First-principles data

crystal, space group, system, theory, remark, "adsorption energy per N atom relative to ½ N2 (negative = bound, no ZPE) [eV]"
CW, P-6m2, "isolated 1.28 nm thick (0001) slab, thickness 9 atomic layers, two W-terminated surfaces, plus an ordered top-side N adlayer, areal density 6.8 at./nm²", RPBE on rescaled r2SCAN geometries, not checked against measurements, -1.43